Calculated properties

a single Mo adatom on two layers of pseudomorphic Co on Cu(100) by transition-state theory on r²SCAN+rVV10 with PBEsol's prefactor (remark: not checked against measurements; functionals disagree on its spin; the added element's arrangement is assumed) -> rate per path of hopping in the easiest direction (25 °C) 470000 s⁻¹, rate per path of hopping in the easiest direction (100 °C) 9.7e+06 s⁻¹, rate per path of hopping in the easiest direction (250 °C) 3.1e+08 s⁻¹, rate per path of hopping in the easiest direction (400 °C) 2.1e+09 s⁻¹
single Mo adatom on the Ru(10-10) surface by transition-state theory on PBEsol (remark: the same calculation in r2SCAN+rVV10 missed its lab check on barriers) -> rate per path of hopping in the easiest direction (25 °C) 660000 s⁻¹, rate per path of hopping in the easiest direction (100 °C) 1.5e+07 s⁻¹, rate per path of hopping in the easiest direction (250 °C) 5.2e+08 s⁻¹, rate per path of hopping in the easiest direction (400 °C) 3.8e+09 s⁻¹